Calculated properties

1. single N-for-O substitution in a low-density model of amorphous InGaZnO4 at 5.24 g/cm³, on a host O site, original nearest neighbours Ga (1.86 Å), Ga (1.88 Å) and Zn (2.04 Å): HSE06 (remark: a learned potential made the glass; not checked against measurements, and a related check on crystals missed; a single hole may be bound too weakly; one site in one model) transition level below conduction band (+1/0) 1.32 eV, transition level below conduction band (0/-1) 0.69 eV, transition level above valence band (+1/0) 1.35 eV, transition level above valence band (0/-1) 1.97 eV